## the aqueous cleavage of the Si-O bond of Si(CH2NH2)(OH)2-OSiH3 (a cluster model of a low-k film or a silane's monolayer) by water (helped by H3PO4), 3 further explicit waters, etchant at 1 mol/L, associative path
PBE0-D3(BJ)/SMD//B3LYP-D4 results
remark: this method missed its lab check
Gibbs energy ΔG of the post-reactive complex relative to the reactants at infinite separation (25 °C): -39.0 kJ/mol

## isolated slab with 2 metal-atom layers built from bulk non-polar Pbcn HfO2 in the (001) orientation, bare slab, Miller indices for a 4.9 × 5.7 × 5.2 Å cell
HSE06 on r2SCAN+rVV10 geometries results
remark: not checked against measurements; the film left that phase as it relaxed, and what it became depends on the search; the k-mesh can miss a band edge
VBM depth below the mean vacuum level of the two faces: 7.79 eV
electron affinity averaged over both surfaces: 2.11 eV
computed energy band gap (counting any surface states): 5.68 eV

## N-substituted O site in an a-Al2O3 stack with Mo(110) electrodes on both sides and 6.2 more O per square nanometre, site in the amorphous Al2O3 film with 3 Al bonds, 5.2 Å from the electrode's outermost plane at interface 1, 8.9×10¹³ cm⁻²
DFT-HSE06 results
remark: one site in one model
defect charge q for the Fermi level at that of the electrode: -1 e
Bader electron transfer from the defect to the electrode: -0.46
d(N–Al), shortest bond of the N atom: 1.85 angstrom
qB(N), the net Bader charge: -2.40 e

## gaseous Sn(SH)⁻, triplet, anion of: (sulfanyl)tin
ωB97X-D3(BJ) results
harmonic vibrational wavenumber (mode 1 of 3, in increasing order): 274 cm^-1
harmonic vibrational wavenumber (mode 2 of 3, in increasing order): 527 cm^-1
harmonic vibrational wavenumber (mode 3 of 3, in increasing order): 2741 cm^-1

## a-HfOF2, reaction HfBr2* + F* + HBr(g) → HfBr3* + HF(g) at a top Hf atom (originally bonded to 6 F), surface area of 1.39 nm² per cell
r2SCAN+rVV10 results
remark: not checked against measurements; a state may be metastable; one site of one small amorphous model
ΔE of ligand uptake: 0.39 eV

## alpha-GaN, hydrogen interstitial defect, q = +1, without phonon-carrier scattering, orientational average
HSE06 (partly with r2SCAN force constants) + T-matrix and Boltzmann transport results
remark: the same calculation in r2SCAN missed its lab check on dopants that give free carriers; the defect's scattering is probably a little low; rough, as an atom is too loosely held to be harmonic
concentration of defects at which the phonon thermal conductivity at 300 K falls by 10%: 2.9e+18 per cm³
concentration of defects at which the phonon thermal conductivity at 300 K falls by 50%: 6e+19 per cm³

## t-ZrO2:Sr (P42/nmc) with 6.25% Sr on the cation sublattice and 3.12% charge-compensating V_O on the O sublattice, no applied stress, one SQS realization with cell contents Zr30Sr2O62
DFT (LDA) results
remark: not checked against measurements
tr(ε∞)/3: 5.44

## β-Si3N4 [P63/m], boron interstitial defect
DFT-r2SCAN results
remark: the guest may have taken a host atom's site
Bader charge of the B atom in charge state +1: 2.24 e
Bader charge of the B atom in charge state 0: 2.26 e

## Ge + Mo system (two neutral atoms in free space), most stable electronic state found, E = 0 for the dissociated atoms
scalar-relativistic r2SCAN results
remark: not checked against measurements
E_int at R = 1.3 Å: 40.80 eV
E_int at R = 1.4 Å: 25.42 eV
E_int at R = 1.5 Å: 15.43 eV
E_int at R = 1.6 Å: 8.900 eV
E_int at R = 1.8 Å: 1.894 eV
E_int at R = 2 Å: -0.856 eV

## bare RuAl(110), reacted SiH3 (split into SiH (on Ru) and 2 × H (on Ru)), coverage 1.00 per nm²
r2SCAN on r2SCAN+rVV10 geometries results
remark: other products may be lower
work function (WF) of the surface with the adsorbed species: 4.62 eV

## clean MgO(100), C atom (bonded to O and W, and to O of the surface) of intact adsorbed W(CO)6, at a coverage of 0.71/nm²
r2SCAN on r2SCAN+rVV10 geometries results
Bader atomic charge q(C) in the electronic ground state: 1.07 e

## alpha-Ti, complex of a lattice vacancy and indium on a lattice site, in the lowest-lying minimum on its diffusion path
DFT-PBEsol results
remark: a rival form or path lies close; this method missed its lab check
relaxation volume: -2.7 Å^3

## initially bare (110)-oriented rutile SnO2 after a surface uptake of 4.7 × 10¹⁴ HCl/cm², removal of one surface atom as H2O(g), surface area of 1.29 nm² per cell
r2SCAN+rVV10 results
remark: not checked against measurements; an upper bound; sensitive to the slab's thickness
energy required for removal at the least strongly held site found, any ligands being taken from the surface: 1.94 eV

## wet-etch reaction in which HF2⁻(aq) splits the Si-Cl bond at a residual Cl site of SiO2 represented by the cluster Si(OSiH3)3-Cl, 3 additional explicit water molecules, 1 M etchant, associative mechanism
r2SCAN-D4/SMD//B3LYP-D4 results
remark: this method missed its lab check
ΔGRC relative to isolated reactants (T = 25 °C): 33.3 kJ/mol
ΔG_TS1 relative to the sum of the isolated reactants (Si–F bond making, T = 25 °C): 37.4 kJ/mol
Gibbs energy of the addition intermediate at 25 °C measured from the isolated reactants: 9.1 kJ/mol
Gibbs free energy of TS2 (Si–Cl bond cleavage) relative to the separated reactants at 25 °C: 19.8 kJ/mol
Gibbs energy ΔG of the post-reactive complex relative to the reactants at infinite separation (25 °C): -45.8 kJ/mol

## dissociative electron attachment to gas-phase NiHI yielding NiI⁻ + H
ωB97M-V//ωB97X-D3(BJ) results
remark: not checked against measurements; a ground state's spin is unsure
thermochemical threshold Eth(0 K): 0.76 eV

## a-TiO2 (4.1 OH/nm²), reaction MoCl5 → MoCl4* + Cl* at a full inhibitor layer of acetic acid (bound by AcOH + OH* → C2H3O2* + H2O; 4.1 per nm²), less one molecule per cell,, A = 1.46 nm² per cell
HSE06-D3(BJ)//r2SCAN+rVV10 results
remark: not checked against measurements; one patch of a glass that a learned potential made
apparent activation energy relative to the separated reactants: -0.52 eV
reaction barrier from the adsorbed state: 0.86 eV
shift of the transition-state energy by the inhibitor, inhibited less uninhibited surface, each at its best site: 1.05 eV
reaction energy to the adsorbed products, relative to the separated reactants: -0.82 eV

## the aqueous reaction HF + GeH(GeH3)(SiH3)2 → GeHF(SiH3)2 + GeH4, undissociated molecules at 1 mol/L in pure water, no explicit solvent
DLPNO-CCSD(T)/CBS//B3LYP-D4 plus ωB97M-V/SMD solvation results
remark: checked against only a few measurements; the continuum hydrates HF too weakly
change in Gibbs energy on reaction at 25 °C: 0.7 kJ/mol

## gaseous MnOBr2⁻, quintet, anion of: dibromooxomanganese
ωB97X-D3(BJ) results
net atomic charge of manganese in the Hirshfeld scheme: 0.26 e
net atomic charge of oxygen in the Hirshfeld scheme: -0.41 e
Hirshfeld charge per Br atom: -0.42 e
Hirshfeld atomic spin population of manganese: 4.35
Hirshfeld atomic spin population of oxygen: -0.57
Hirshfeld spin population ρ_spin of each Br: 0.11

## LaPd2Al2 [P4/nmm], crystal structure from r2SCAN
DFT-HSE06 results
ballistic conductance per unit area across the (001) plane: 0.271 ×10¹⁵ S/m²
ballistic conductance per unit area across the (100) plane: 0.717 ×10¹⁵ S/m²
ballistic conductance per unit area across the (110) plane: 0.683 ×10¹⁵ S/m²
ballistic conductance per unit area across the (101) plane: 0.670 ×10¹⁵ S/m²
ballistic conductance per unit area across the (111) plane: 0.658 ×10¹⁵ S/m²

## a-InGaZnO (In:Ga:Zn = 2:1:1), O atom (bonded to 3 In and 1 Ga at 1.87 to 2.53 Å), defect-free, melt-quenched sample 2
LAK on r2SCAN geometries results
remark: such values missed their lab check; a learned potential made the glass
¹⁷O quadrupolar coupling constant C_Q: 2.35 MHz

## the aqueous equilibrium [Hf(OH)4(H2O)2] + H2PO2⁻ + H⁺ ⇌ [Hf(H2PO2)(OH)3(H2O)2] + H2O, ligand, in any protonation state: hypophosphite
LC-ωPBE-D3(BJ)/SMD//B3LYP-D4 with no outer waters and a literature proton hydration energy results
remark: not checked against measurements, and ωB97M-V/SMD's mean absolute error on binding constants is 8.1 log units
log10 equilibrium constant (25 °C): 14.6

## wurtzite-type AlN with zinc substituted on 33.3% and tantalum on 16.7% of the cation sites, no applied stress, one SQS realization with cell contents Al24Zn16Ta8N48
DFT-HSE06 results
remark: the same calculation in r2SCAN+rVV10 missed its lab check
ion-clamped dielectric constant perpendicular to c: 5.17
high-frequency dielectric constant parallel to the c axis: 5.52

## AlAs [F-43m], slip by 1/2[1-10] on (110)
PBEsol on r2SCAN geometries results
remark: not checked against measurements
unstable stacking fault energy γ_usf with relaxation only normal to the slip plane: 1350 mJ/m²

## m-ZrO2(-111) hydroxylated with 4.5 bridging OH nm⁻², reaction O-H* + Zr(NMe2)4 → O-Zr(NMe2)3* + HNMe2 (Zr(NMe2)4 = tetrakis(dimethylamido)zirconium) at a full inhibitor layer of (dimethylamino)trimethylsilane (bound by SiMe3(NMe2) + H* → SiC3H9* + C2H7N; 3.0 per nm²), less one molecule per cell,, A = 1.33 nm², P = 10 Pa
transition-state theory on rev-vdW-DF2//r2SCAN+rVV10 results
remark: not checked against measurements; a higher saddle may lie on the way; an unconfirmed saddle; with estimated vibrations
Arrhenius parameter Ea for the rate constant from the adsorbed state at 250 °C: 0.51 eV
log k (base 10, k in s⁻¹) for the surface reaction from the adsorbed state at 250 °C: 8.2
log10(k_rev/s⁻¹) at 250 °C: 4.1
log10 of the probability of reaction per gas-surface collision at 250 °C: -8.9